DFT results

According to HSE06, the (010) surface of GeSi5 [P2/c] (10.9 Å film, hydrogen-capped) (remark: doubtful: the cell's symmetry or starting geometry may have kept it from a lower structure) has a γ (relative to bulk and molecular H$_{2}$) of 0.530 J/m2. At the PET-MAD-S 1.6 (machine-learned potential) level, the (010) facet of ordered Hf$_{0.5}$Zr$_{0.5}$WC$_{2}$ [C2/m] (7.9 Å thick film) shows a surface energy of 3.10 J/m2. At the mBEEF level, the neutral S vacancy (site 3 of 4) in Pt$_{2}$S$_{4}$Se$_{2}$Sn [P3m1] (36-site supercell, all Δμ = 0 relative to the elemental phases) (remark: doubtful: it includes the strain energy of another functional's geometry) shows a defect formation energy of 1.48 eV. According to r2SCAN+rVV10, As-site Sn in ordered ScP$_{0.5}$As$_{0.5}$ [P4/mmm] (1-in-8 replacement) has a density of states within about 0.4 eV of the Fermi energy of 0.198 states/eV per atom.